Computed values

spinel MnGa$_{2}$O$_{4}$ by PBEsol => effective mass of electrons 0.25 m₀
C, sheet, +4.8% uniaxial strain in its plane, at right angles to a shortest lattice vector, other dimensions held by SCAN => ionization potential (IP) 4.44 eV
FeCoPd (P3m1) by PBEsol => mean density of states in a window of roughly ±0.2 eV centred on E$_{F}$ 1.194 states/eV per atom, mean magnitude of the group velocity on the Fermi surface 2.408 10⁵ m/s, spin polarization near the Fermi level -71.11 %, highest spin moment of any atom 2.690 Bohr magnetons
Ag$_{3}$Cu$_{3}$Sn$_{2}$ (Pm) by PET-OMAD-S (machine-learned potential) => B$_{0}$ 103 GPa
FeMn2Ni3 (P4mm) by MACE-MPA-0 (machine-learned potential) => B$_{0}$ 134 GPa
Hf3ZrO8 (I-42m), +2% uniaxial strain along [001] by HSE06@PBE => calculated smallest valence-to-conduction band gap at the same k-point 6.487 eV
MgCdZnO$_{3}$ (Cm), at 8 GPa by PBEsol (remark: doubtful) => hole eff. mass (directional harmonic avg.) 0.556 m₀
BaPbTi$_{2}$O$_{6}$ (Amm2) by PBEsol => E$_{form}$ -2.84 eV atom⁻¹